DFT results

At the DD-RSH-CAM with spin-orbit coupling level, Al3AsSe2S in Cm shows a calculated DD-RSH-CAM direct–fundamental gap difference Eg,dir − Eg of 0.00 eV.

According to a model fitted to full electron-phonon transport (PBEsol, on bands fitted to HSE06's), 2H-SiC in P63mc (carriers: electrons) has an optimized power factor S²σ for electron doping (directional mean, model calibrated on full matrix elements) of 79 μW/(cm K²).